Calculated properties

compound	space group	system	theory	remark	result	experimental value
Sr2PtAgAs2	P-6m2	-	DFT (PBEsol)	doubtful: the average over energy may be far from the value at the Fermi level itself, and can even change the other way	density of states N(E) averaged over approximately EF ± 0.4 eV 0.332 states/eV per atom	-
ordered MoSe₁.₂₅S₀.₇₅	P1	-	r2SCAN+D3(BJ)	-	unit cell dimension a 3.251 Å; unit-cell parameter b 5.623 Å; c lattice constant 13.19 Å	-
AuIn2	P4/nmm	(100) surface, 7.1 Å film	DFT (PBEsol)	doubtful: it includes the strain energy of another functional's geometry	surface formation energy 0.63 J m-2	-
Cu₃Sn	P6₃/mmc	(10-10) slab, d_slab = 9.7 Å	SevenNet-0 (machine-learned potential)	-	surface formation energy 0.70 J m-2	-
LaGaTe₃	P3m1	-	r2SCAN meta-GGA	-	calculated minimum vertical band gap 0.502 eV	-
LaSc3	Pm-3m	-	MACE-MPA-0 (machine-learned potential)	-	compression modulus 47 GPa	-
Cd2BiSbGa2S8	C2	-	DFT (PBEsol)	-	volumetric mass density 4.524 g/cc; mean nearest-neighbour (NN) spacing 2.393 Å; unit cell dimension a 7.778 Å; unit-cell parameter b 11.56 Å; c lattice constant 7.770 Å; cell angle beta (conventional cell) 90.09 degrees	-
Mg₂AlNbO₆	R3	-	SevenNet-0 (machine-learned potential)	-	formation energy per atom -2.77 eV atom⁻¹	-
ordered CdSe₀.₂Te₀.₈	R3m	-	DFT (PBEsol)	-	me* 0.05 m₀	-
ordered Si₁.₅Ge₀.₅C	Imm2	(100) slab, d_slab = 4.9 Å	r2SCAN meta-GGA	-	calculated band gap 0.00 eV	-
CoAg	R-3m	-	PET-OMat-S (machine-learned potential)	-	volume per atom 14.5 Å³/atom	-
Hg₂MgSeTe₂	I-4m2	(100) slab, d_slab = 9.2 Å	HSE06 hybrid DFT	-	calculated band gap 1.55 eV	-
HfTiGa₂As₂	C2	Zr substituting for Ti (Zr_Ti), sublattice concentration 1/6	DFT (PBEsol)	-	unit cell dimension a 5.130 Å; unit-cell parameter b 8.673 Å; c lattice constant 5.163 Å; average distance from the dopant site to its 10 nearest neighbors 2.869 Å; change in average atomic volume 1.051 %	-
SnCd₂F₆	I4/mmm	(100) slab, d_slab = 4.0 Å	optB88-vdW	-	EA 4.47 eV	-
rock-salt YSb	Fm-3m	(001) surface, 9.2 Å film	DFT (PBEsol)	-	mean nearest-neighbour (NN) spacing 3.009 Å; film thickness t from the outermost nuclear positions 6.300 Å; shortest interatomic contact 2.958 Å	-
copper	Fm-3m	(110) slab, d_slab = 6.3 Å	WC	doubtful: it includes the strain energy of another functional's geometry	surface formation energy 1.84 J m-2	Cu (Fm-3m): mean surface energy = 1.67 J/m²